First-principles data

Te₃P₄ (R3̄m); rev-vdW-DF2 (remark: doubtful); density of states within about 0.4 eV of the Fermi level: 0.263 states/eV per atom
NbSn₄S₈Se₂ (P3m1); DFT-LDA; density of states within about 0.4 eV of the Fermi level: 0.180 states/eV per atom
HfNi6Ge6 (P6/mmm); optB88-vdW; density of states within about 0.4 eV of the Fermi level: 0.620 states/eV per atom
Ti₇W₅ intermetallic (Cmmm), -3% biaxial strain in the (001) plane; r²SCAN; density of states within about 0.4 eV of the Fermi level: 1.295 states/eV per atom; energy relative to the unstrained cell: 26.89 meV/atom; mean in-plane stress, positive in tension: -8.520 GPa
Cr₂PdCu intermetallic (P4/mmm); GGA-PBEsol; density of states within about 0.4 eV of the Fermi level: 1.019 states/eV per atom; largest spin moment on one atom: 2.077 μB
TaSe2 (P21/c); rSCAN; density of states within about 0.4 eV of the Fermi level: 0.375 states/eV per atom
HfZr₂Co₉ intermetallic (R3̄m), +2% biaxial strain in the (0001) plane; HSE; density of states within about 0.4 eV of the Fermi level: 0.783 states/eV per atom
Sc6Ru3Pt2 (Immm); r2SCAN+SOC; density of states within about 0.4 eV of the Fermi level: 0.464 states/eV per atom